crystal; symmetry; theory; result
LaZrCo2Pb2; P-3m1; HSEsol; calculated band gap 0.00 eV
cubic antiperovskite Li₃OI; -; PET-MAD-S 1.6 (machine-learned potential); "longitudinal speed of sound in a polycrystal 4.719 km/s; transverse speed of sound in a polycrystal 2.724 km/s; elastic Debye temperature 372.4 K"
SnZrICl5; P1; PET-OMAD-S (machine-learned potential); "transverse speed of sound in a polycrystal 1.438 km/s; elastic Debye temperature 152.9 K"
Au-Ag-Zn compound Au₂AgZn; Cmmm, no. 65; HSE03+SOC; calculated band gap 0.00 eV